Computed values

formula & space group & functional & result \\
\hline
Zn2Ga4Al3 & P3m1 & r2SCAN & states at the Fermi level per eV per atom of its element (Zn 3d) 0.011; states at the Fermi level per eV per atom of its element (Ga 4s) 0.11; states at the Fermi level per eV per atom of its element (Ga 4p) 0.26; states at the Fermi level per eV per atom of its element (Al 3p) 0.25 \\
ZrRhPdGa & I-4m2 & r2SCAN & states at the Fermi level per eV per atom of its element (Zr 4d) 0.20; states at the Fermi level per eV per atom of its element (Rh 4d) 0.11; states at the Fermi level per eV per atom of its element (Pd 4d) 0.077; states at the Fermi level per eV per atom of its element (Ga 4s) 0.003; states at the Fermi level per eV per atom of its element (Ga 4p) 0.15 \\
Ca2Ge2Si & C2/m & r2SCAN & states at the Fermi level per eV per atom of its element (Ca 3d) 0.15; states at the Fermi level per eV per atom of its element (Ge 4s) 0.026; states at the Fermi level per eV per atom of its element (Ge 4p) 0.21; states at the Fermi level per eV per atom of its element (Si 3p) 0.19 \\
Hf3Pt2CuZn3 & P-62m & r2SCAN & states at the Fermi level per eV per atom of its element (Hf 5d) 0.96; states at the Fermi level per eV per atom of its element (Pt 5d) 0.19; states at the Fermi level per eV per atom of its element (Cu 3d) 0.11; states at the Fermi level per eV per atom of its element (Zn 3d) 0.012 \\
CoIr3Ga4 & I4/mmm & r2SCAN & states at the Fermi level per eV per atom of its element (Co 3d) 0.29; states at the Fermi level per eV per atom of its element (Ir 5d) 0.31; states at the Fermi level per eV per atom of its element (Ga 4s) 0.042; states at the Fermi level per eV per atom of its element (Ga 4p) 0.11 \\
Mg2Pd3Al2 & R-3m & r2SCAN & states at the Fermi level per eV per atom of its element (Pd 4d) 0.12; states at the Fermi level per eV per atom of its element (Al 3p) 0.42 \\
tantalum ditelluride & R-3m & r²SCAN+rVV10 & states at the Fermi level per eV per atom of its element (Ta 5d) 1.35; states at the Fermi level per eV per atom of its element (Te 5s) 0.009; states at the Fermi level per eV per atom of its element (Te 5p) 0.23 \\
HfFeCo2 & R-3m & r2SCAN & states at the Fermi level per eV per atom of its element (Hf 5d) 0.74; states at the Fermi level per eV per atom of its element (Fe 3d) 0.58; states at the Fermi level per eV per atom of its element (Co 3d) 0.85 \\
Y2PtAuAl4 & Amm2 & r2SCAN & states at the Fermi level per eV per atom of its element (Y 4d) 0.44; states at the Fermi level per eV per atom of its element (Pt 5d) 0.098; states at the Fermi level per eV per atom of its element (Au 5d) 0.048; states at the Fermi level per eV per atom of its element (Al 3p) 0.16 \\
Ti4RhC2S & P-6m2 & r2SCAN & states at the Fermi level per eV per atom of its element (Ti 3d) 0.36; states at the Fermi level per eV per atom of its element (Rh 4d) 0.40; states at the Fermi level per eV per atom of its element (C 2p) 0.035; states at the Fermi level per eV per atom of its element (S 3p) 0.023 \\
YPdCuSn2 & I-4m2 & r2SCAN & states at the Fermi level per eV per atom of its element (Y 4d) 0.61; states at the Fermi level per eV per atom of its element (Pd 4d) 0.20; states at the Fermi level per eV per atom of its element (Cu 3d) 0.10; states at the Fermi level per eV per atom of its element (Sn 5s) 0.043; states at the Fermi level per eV per atom of its element (Sn 5p) 0.29 \\
NiPd4ZnGa2 & P4/mmm & r2SCAN & states at the Fermi level per eV per atom of its element (Ni 3d) 1.13; states at the Fermi level per eV per atom of its element (Pd 4d) 0.23; states at the Fermi level per eV per atom of its element (Zn 3d) 0.007; states at the Fermi level per eV per atom of its element (Ga 4s) 0.051; states at the Fermi level per eV per atom of its element (Ga 4p) 0.38 \\
Rb4FeTeCl12 & P4/mmm & r²SCAN+U+rVV10 & states at the Fermi level per eV per atom of its element (Fe 3d) 0.28; states at the Fermi level per eV per atom of its element (Te 5s) 0.52; states at the Fermi level per eV per atom of its element (Te 5p) 0.003; states at the Fermi level per eV per atom of its element (Cl 3p) 0.40 \\
Ca2AgAu2 & P4/mbm & r2SCAN & states at the Fermi level per eV per atom of its element (Ca 3d) 0.28; states at the Fermi level per eV per atom of its element (Ag 4d) 0.024; states at the Fermi level per eV per atom of its element (Au 5d) 0.031 \\
Na5HgS3 & C2/c & r2SCAN & states at the Fermi level per eV per atom of its element (Hg 5d) 0.003; states at the Fermi level per eV per atom of its element (S 3p) 0.071 \\
Ti3IrC & Imma & r2SCAN & states at the Fermi level per eV per atom of its element (Ti 3d) 0.75; states at the Fermi level per eV per atom of its element (Ir 5d) 0.29; states at the Fermi level per eV per atom of its element (C 2p) 0.059 \\
CaCuAl3 & I4mm & r2SCAN & states at the Fermi level per eV per atom of its element (Ca 3d) 0.32; states at the Fermi level per eV per atom of its element (Cu 3d) 0.074; states at the Fermi level per eV per atom of its element (Al 3p) 0.36 \\
ζ′-Au5Sn & - & r2SCAN & states at the Fermi level per eV per atom of its element (Au 5d) 0.082; states at the Fermi level per eV per atom of its element (Sn 5s) 0.083; states at the Fermi level per eV per atom of its element (Sn 5p) 0.37 \\
Li3Cr2PaTe6 & C2/m & r²SCAN+rVV10 & states at the Fermi level per eV per atom of its element (Cr 3d) 0.53; states at the Fermi level per eV per atom of its element (Pa 6d) 0.085; states at the Fermi level per eV per atom of its element (Pa 5f) 1.34; states at the Fermi level per eV per atom of its element (Te 5s) 0.010; states at the Fermi level per eV per atom of its element (Te 5p) 0.14 \\
Ca4AuBi2 & R-3m & r²SCAN+rVV10 & states at the Fermi level per eV per atom of its element (Ca 3d) 0.58; states at the Fermi level per eV per atom of its element (Au 5d) 0.015; states at the Fermi level per eV per atom of its element (Bi 6s) 0.057; states at the Fermi level per eV per atom of its element (Bi 6p) 0.059 \\
BaZn3Ge2 & C2/m & r2SCAN & states at the Fermi level per eV per atom of its element (Ba 5d) 0.20; states at the Fermi level per eV per atom of its element (Zn 3d) 0.008; states at the Fermi level per eV per atom of its element (Ge 4s) 0.035; states at the Fermi level per eV per atom of its element (Ge 4p) 0.23 \\
Hf4ZnC2 & Cmcm & r2SCAN & states at the Fermi level per eV per atom of its element (Hf 5d) 0.55; states at the Fermi level per eV per atom of its element (Zn 3d) 0.026; states at the Fermi level per eV per atom of its element (C 2p) 0.092 \\
PdCrTe6 & P-1 & r²SCAN+rVV10 & states at the Fermi level per eV per atom of its element (Pd 4d) 0.33; states at the Fermi level per eV per atom of its element (Cr 3d) 0.44; states at the Fermi level per eV per atom of its element (Te 5s) 0.020; states at the Fermi level per eV per atom of its element (Te 5p) 0.35 \\
Cr6CN & P-1 & r2SCAN & states at the Fermi level per eV per atom of its element (Cr 3d) 0.30; states at the Fermi level per eV per atom of its element (C 2p) 0.046; states at the Fermi level per eV per atom of its element (N 2p) 0.026 \\